Calculated properties

Calculations on vacancy-compensated Y-doped Pca2₁ ZrO2, Y on 12.5% of cation sites and vacancies on 3.12% of O sites (lattice-matched to the polar phase's (111) plane under +2% biaxial strain, own minimum-energy orientation, cation disorder from a single Zr28Y4O62 SQS) with r2SCAN+rVV10 (remark: the best-oriented polar phase is strongly distorted) yield a unit-cell volume per cation site of 35.42 Å³ and a (σ_xx + σ_yy)/2 with z along the plane normal, tensile positive of 5.5 GPa.

Calculations on Ca+Si co-substituted rocksalt Al0.75Sc0.25N (cation-site fractions: 4.17% Ca, 4.17% Si) (fully relaxed Al32Sc12Si2Ca2N48 supercell, one special quasi-random structure) with r2SCAN+rVV10 yield a unit-cell volume per cation site of 18.52 Å³.

Calculations on vacancy-compensated Gd-doped Pca2₁ HfO2, Gd on 6.25% of cation sites and vacancies on 1.56% of O sites (biaxially strained (+3%) (001) film, single Hf30Gd2O63 SQS, coherent polarization reversal, O-crossing path through Pbcm (cation planes traversed)) with r2SCAN+rVV10 (remark: 4f levels left out) yield a transition-state cell volume normalized per cation site of 33.78 Å³ and a computed electronic band gap (at the transition state) of 3.40 eV.

With r2SCAN+rVV10, we obtain for La,Cl-codoped t-Hf0.5Zr0.5O2 (P42/nmc) with 6.25% La on the cation sublattice and 3.12% Cl on the anion sublattice (fully relaxed Hf15Zr15La2O62Cl2 supercell, one special quasi-random structure) (remark: the tetragonal cell is distorted, and is tetragonal only on average) a unit-cell volume per cation site of 34.99 Å³.

With r2SCAN+rVV10, we obtain for (Mg, Si)-codoped w-AlN with Mg on 16.7% and Si on 16.7% of cation sites ((0001) film, biaxial strain ε = 0%, one Al32Mg8Si8N48 quasirandom cell, lowest-lying unconstrained +P to −P path found, 48 f.u.) a transition-state cell volume normalized per cation site of 21.26 Å³, a ratio of lattice constants c/a at the transition state of 1.622 and a computed electronic band gap (at the transition state) of 3.25 eV.

Calculations on Sc-doped wurtzite ZnO with Sc on 8.33% of cation sites and charge-compensating vacancies on 4.17% of cation sites (zero pressure, single Zn42Sc4O48 SQS realization, uniform (no nucleation or domain walls) switching through the layered hexagonal structure) with r2SCAN+rVV10 yield a transition-state cell volume normalized per cation site of 22.66 Å³, a ratio of lattice constants c/a at the transition state of 1.303 and a computed electronic band gap (at the transition state) of 1.70 eV.

Calculations on layered hexagonal (held flat) GaN with Be on 12.5% of the cation sites and Si on 12.5% of the cation sites (stress-free, one quasi-random Ga36Be6Si6N48 cell) with r2SCAN+rVV10 yield a unit-cell volume per cation site of 20.92 Å³ and an axial ratio c/a of 1.460.

Calculations on layered hexagonal (held flat) Al0.75Sc0.25N with O on 6.25% of the anion sites and compensating vacancies on 2.08% of the cation sites (clamped to the wurtzite phase's (0001) plane at 0% biaxial strain, one quasi-random Al35Sc12N45O3 cell) with r2SCAN+rVV10 yield a unit-cell volume per cation site of 20.06 Å³, an axial ratio c/a of 1.386 and a (σ_xx + σ_yy)/2 with z along the plane normal, tensile positive of -26.4 GPa.